## amorphous InGaZnO4 of low density (5.24 g/cm³), O atom (bonded to 2 Ga and 1 Zn; 2.88 Å from the defect) at interstitial H (charge -1; as H on metal; nearest metals Ga at 1.6 Å, Zn at 2.4 Å, Zn at 2.4 Å, Zn at 2.8 Å and In at 3.0 Å)
HSE06 on r2SCAN geometries results
remark: such values missed their lab check; a learned potential made the glass; usually not the lowest form at this charge
¹⁷O NMR quadrupolar coupling parameter C_Q: 4.16 MHz